Calculations on AlHI2* → AlI2* + H*, Al/Cu-terminated θ-CuAl2(101) with rev-vdW-DF2 yield a Al-H distance in the transition state (breaking bond) of 2.57 Å, a magnitude of the transition state's imaginary frequency (rigid slab) of 216 cm-1, a net Bader charge on the adsorbate in the transition state of -0.30 e and a zero-point correction to the forward barrier of -0.03 eV.

Calculations on the elementary step AlH(CH3)2* → Al(CH3)2* + H* on Al3Ta(110) (Al termination) with CH3 pre-adsorbed at 8.6 per nm² (cell cross-section 1.4 nm^2) with rev-vdW-DF2 (remark: the layer has a lower arrangement that the search missed; the layer rearranges into a higher form than its reference, and a lower one may exist) yield a Al-H distance in the transition state (breaking bond) of 2.26 Å, a magnitude of the transition state's imaginary frequency (rigid slab) of 65 cm-1 and a zero-point correction to the forward barrier of 0.01 eV.

With rev-vdW-DF2, we obtain for the reaction AlH3(N(CH3)3)* → AlH2(N(CH3)3)* + H* on Al/Ir-terminated IrAl(110) precovered with 15.6 Ir per nm² (cell cross-section 1.02 nm^2) a Al-H distance in the transition state (breaking bond) of 2.50 Å, a magnitude of the transition state's imaginary frequency (rigid slab) of 224 cm-1, a net Bader charge on the adsorbate in the transition state of 1.41 e and a zero-point correction to the forward barrier of -0.04 eV.